DFT results

BN (space group F-43m), vacancy of B next to a vacancy of N, charge -1, spin 1/2, about Cs symmetry, nucleus: B with 4 N at 1.47 to 1.59 Å, 3.05 Å from the atom with the most spin, mean of 2 alike by r²SCAN on HSE06 geometries -> quadrupole coupling eQVzz/h of ¹¹B -1.30 MHz, net spin on the atom (in its Voronoi cell) -0.003 electrons